{"formula": "Cu18 O15 Zn2", "sg": "#82", "xc": "r2SCAN+rVV10", "bulk elastic modulus [GPa]": 141}
{"formula": "Cl2 Co2 O5 Sr3", "sg": "#44", "xc": "r2SCAN+U+rVV10", "largest atom-resolved magnetic moment [μ_B]": 2.79, "spontaneous magnetization [T]": 0.00}
{"formula": "Mn2TcSi", "sg": "I4/mmm", "xc": "DFT-r2SCAN", "magnetic moment per atom [Bohr magnetons per atom]": 0.08}
{"formula": "O6 Ru1 V1 Y1", "sg": "#53", "xc": "DFT-r2SCAN", "largest atom-resolved magnetic moment [μ_B]": 0.96, "spontaneous magnetization [T]": 0.00}
{"formula": "CsScGeSe4", "sg": "I-4", "case": "gap: G0W0, wavelength: 589, thickness: 500", "xc": "an independent-particle absorption spectrum (r2SCAN, shifted to G0W0's gap)", "calculated blueshift of the optical absorption onset from the electronic band gap [eV]": 0.17, "refractive index at a wavelength of 589 nm": 2.21, "birefringence at 589 nm": 0.134}
{"formula": "Nb3Pd4C3", "sg": "P21/m", "xc": "DFT-r2SCAN", "calculated density [g cm⁻³]": 9.29, "energy relative to competing phases [meV/atom]": 227, "atomization energy per atom [eV atom⁻¹]": 6.08, "electronic density of states at the Fermi level N(EF) [per eV per atom]": 0.50}
{"formula": "Al2 Cu1 Si1 Te6", "sg": "#82", "xc": "r2SCAN+rVV10", "magnetic moment per atom [Bohr magnetons per atom]": 0.00}
{"formula": "F1 Rh1 Se3 Sr2", "sg": "#62", "xc": "DFT-r2SCAN", "atomic volume [Å^3/atom]": 22.6}